- BaMg₂O₃ (Immm), 4 GPa: GGA-PBEsol (remark: without LO-TO splitting) highest-frequency Γ mode without LO–TO splitting 548 cm^-1
- NaRb₂TlF₆ (R3̄), -1.5% biaxial strain parallel to (0001): optB88-vdW theoretical band gap Eg 3.79 eV
- Ca₃AuN (Pm3̄m), ε_[001] = +1.2%, uniaxial: r2SCAN+SOC mean density of states in a window of roughly ±0.2 eV centred on EF 0.404 states/eV per atom, total energy per atom referenced to zero strain 1.033 meV atom⁻¹, uniaxial stress (tension positive) 1.225 GPa
- ZrPtGe (P6̄m2): r2SCAN meta-GGA ρ_calc 11.52 g cm⁻³, mean nearest-neighbour distance 2.667 angstrom, lattice parameter a 4.360 angstrom, unit-cell edge length c 3.144 angstrom, shortest Pt–X distance (X any atom) 2.517 angstrom
- 27R-SiC (R3m), (0001)-plane biaxial strain: +1.6%, cell clamped out of plane: GFN1-xTB (tight binding) theoretical band gap Eg 2.35 eV; vs measured: unstrained SiC (2H, P63mc): band gap = 3.3 eV
- MgCoGa (I4mm), on the lattice of MgRuGa: rMGGAC net magnetic moment μ 0.50 μ_B/atom
- MoNiRu (P6̄m2): GGA-PBEsol second-order elastic constant C13 198.0 GPa, second-order elastic constant C33 421.2 GPa, second-order elastic constant C44 44.51 GPa, ν (Hill average) 0.382, polycrystalline longitudinal elastic wave velocity vl 5.921 km s⁻¹, aggregate shear-wave velocity VS 2.588 km s⁻¹
- LiInS₂ (P4̄m2): GGA-PBEsol lowest optical phonon frequency at Γ (imaginary shown as negative) 92.14 cm^-1
- MgCuAl₄ (C2/m): HSE06 hybrid DFT lowest optical phonon frequency at Γ (imaginary shown as negative) 58.18 cm^-1
- InSnI₃ (C2/m): PET-MAD-S 1.6 (machine-learned potential) bulk modulus 10 GPa
- Mo₃Rh (Pm3̄n): r2SCAN meta-GGA ν (Hill average) 0.334, polycrystalline longitudinal elastic wave velocity vl 6.276 km s⁻¹, aggregate shear-wave velocity VS 3.132 km s⁻¹, Debye temperature ΘD from the average sound velocity 421.8 K
- dolomite-type SrMgC₂O₆, +2% biaxial strain parallel to (0001): HSE06 hybrid DFT theoretical Eg^dir 7.206 eV
- Pt3Se4Te2 (P3m1): rVV10 mean density of states in a window of roughly ±0.2 eV centred on EF 0.349 states/eV per atom
- In₃ScO₆ (R3̄), in the Y₃ScO₆ lattice: evGW0@r2SCAN theoretical band gap Eg 2.65 eV
- C₆N₆O₃ (P6₃/m): MACE-MPA-0+D3(BJ) (machine-learned potential) (remark: without LO-TO splitting) highest-frequency Γ mode without LO–TO splitting 2180 cm^-1
- Mo₂TaSi₃ (Amm2): r2SCAN meta-GGA mean density of states in a window of roughly ±0.2 eV centred on EF 0.458 states/eV per atom
- HfZrCB (P4/mmm): r2SCAN meta-GGA mean density of states in a window of roughly ±0.2 eV centred on EF 0.347 states/eV per atom, average band velocity magnitude at EF 7.031 10⁵ m/s, Voigt–Reuss–Hill shear modulus 131.3 GPa, Hill-averaged Young's modulus 323.8 GPa, second-order elastic constant C11 364.1 GPa, second-order elastic constant C12 149.6 GPa
- AgHg2BSe4 (I-4), +1.6% biaxial strain in the (001) plane: DFT-LDA (remark: without LO-TO splitting) highest-frequency Γ mode without LO–TO splitting 542 cm^-1
- ordered Ba₀.₈₇₅Sr₀.₁₂₅O (P6̄m2): DFT-LDA (remark: doubtful: it includes the strain energy of another functional's geometry) formation energy from the elements -2.79 eV/atom
- Li₂TlPO₄ (I4̄2m): GAM volume 13.3 Å³ per atom
- VNi₂Si₂ (I4/mmm), in the TaNi₂Si₂ lattice: r2SCAN meta-GGA net magnetic moment μ 0.23 μ_B/atom
- KCu4P3 (R-3m): optB86b-vdW mean density of states in a window of roughly ±0.2 eV centred on EF 0.469 states/eV per atom
- Zr2RuIn (P4/mmm), at 16 GPa: TPSS mean density of states in a window of roughly ±0.2 eV centred on EF 0.757 states/eV per atom, average band velocity magnitude at EF 2.864 10⁵ m/s
- L12 TiCo₃, +1.5% biaxial strain parallel to (001): SOGGA (remark: without LO-TO splitting) highest-frequency Γ mode without LO–TO splitting 299 cm^-1